Computed values

FeNiTe, Mn_Fe defect in a sheet, 1 in 8 / r²SCAN / length of lattice vector a 4.044 angstrom / z_max − z_min of the atomic positions 4.574 angstrom / average nearest-neighbor distance at the 13-coordinate dopant site 2.722 angstrom / areal strain based on area per atom 0.523 %
monoclinic Ta₂W₃Mo₂ (C2/m), Ti_Ta defect, 1 in 8 / r²SCAN / length of lattice vector a 4.543 angstrom / lattice constant b 3.180 angstrom / unit-cell edge length c 15.92 angstrom / average nearest-neighbor distance at the 8-coordinate dopant site 2.778 angstrom / per-atom volume change ΔV/V0 -0.363 %
rhombohedral LiRuO₃ (R-3c), Na_Li defect, 1 in 8 / r²SCAN / length of lattice vector a 5.101 angstrom / unit-cell edge length c 12.98 angstrom / per-atom volume change ΔV/V0 1.484 %
monoclinic Hf₅Ga₂C₃ (C2/m), B_C defect (site 2 of 2), 1 in 9 / r²SCAN / length of lattice vector a 5.711 angstrom / lattice constant b 3.298 angstrom / unit-cell edge length c 16.71 angstrom / average nearest-neighbor distance at the 6-coordinate dopant site 2.327 angstrom / per-atom volume change ΔV/V0 0.907 %